First-principles data

* GaMe3 adsorbed on fluorinated hexagonal La2O3(0001), with 15.0 F per nm², molecular adsorption, coverage 0.83 nm⁻²: r2SCAN+rVV10 (remark: one of several forms of this termination; the surface is metastable, as it has a lower form) Bader charge on the adsorbate (net, positive for electron loss) 0.03 e, shift in the local vacuum level above the surface upon adsorption -0.13 eV
* splitting of Hf(HF)NF3* into HfNF3* + HF* on the mixed hafnium/nitrogen-terminated HfN(100) surface: RPBE//rev-vdW-DF2 (remark: freeing the products takes more than this barrier; a reactant or product has no intact minimum) transition-state energy relative to the adsorbed reactant 0.31 eV
* low quartz (silicon(IV) oxide), magnesium–hafnium defect pair (Mg_Si–Hf_Si), charge -1, spin 1/2, about C1 symmetry, nucleus: Si with 4 O at 1.58 to 1.62 Å, 4.99 Å from the atom with the most spin: PBEsol on HSE06 geometries (remark: HSE06, which gave the structure, may spread the hole too far) Voronoi atomic spin population ρ 0.001 electrons
* amorphous In-Ga-Zn-O (In:Ga:Zn = 3:2:1), O atom (bonded to 1 In, 1 Ga and 2 Zn; 3.32 Å from the defect) at interstitial H (charge -1; as H on metal; nearest metals In at 1.8 Å, Ga at 2.5 Å, Zn at 2.7 Å, In at 3.0 Å and Ga at 3.1 Å): LAK on r2SCAN geometries (remark: such values missed their lab check; a learned potential made the glass; usually not the lowest form at this charge) ¹⁷O quadrupole coupling constant (C_Q) 2.73 MHz